With DFT (PBE), we obtain for MgZnO2 (Pm) (+2% biaxial strain in the (010) plane) a distance from Zn to its farthest first-shell neighbor of 2.043 Å and a lattice strain perpendicular to the (010) planes of -1.821 %.
With AM05, we obtain for Sr2FeBiO6 (Fm-3m, No. 225) (remark: not the ground state) a computed energy band gap of 0.00 eV.
With DFT (PBE), we obtain for ZnO (P42/mmc, No. 131) (remark: doubtful) an average DOS within approximately ±0.2 eV of the Fermi level of 0.035 states/eV per atom.
Calculations on FeNiGe2 (Pmc21, No. 26) ((001) in-plane biaxial strain of -0.75%) with PET-OMat-S (machine-learned potential) yield a V/N of 13.3 Å^3/atom.
With r²SCAN+rVV10, we obtain for a 2D form of ZrNBr (biaxially strained in plane by -1%) a CBM depth below vacuum of 4.22 eV.
Calculations on PbZrO2Se (P4/mmm, No. 123) (at p = 12 GPa) with PBE0 yield a computed direct band gap of 2.024 eV.
Calculations on a 2D form of GeSb2Te4 (biaxially strained in plane by +3%) with MS2 (remark: doubtful) yield a CBM depth below vacuum of 5.22 eV.
Calculations on rock-salt GeC (Fm-3m) with GFN1-xTB (tight binding) yield an average DOS within approximately ±0.2 eV of the Fermi level of 0.469 states/eV per atom, a mean carrier speed at the Fermi energy of 5.413 10⁵ m/s and a ΔE relative to Cm of 799.5 meV per atom.
Calculations on Ir5Ni (P-6m2, No. 187) with DFT (PBE) yield a computed energy band gap of 0.00 eV.
With rev-vdW-DF2, we obtain for CuGeO2 (P4/nmm) a density of 5.212 g/cm3, a mean NN distance of 1.968 Å, a lattice constant a of 3.743 Å, a lattice constant c of 7.647 Å and an avg. NN distance at the Cu site (4 neighbors) of 1.915 Å.
With r2SCAN meta-GGA, we obtain for VTa2NbN4 (P3m1, No. 156) (at p = 6 GPa) a change in cell volume of -2.316 %.
Calculations on AgBiCl4 (C2/m, No. 12) with PBE+D3(BJ) (remark: doubtful) yield a hole effective mass (harmonic mean over directions) of 1.971 m_e.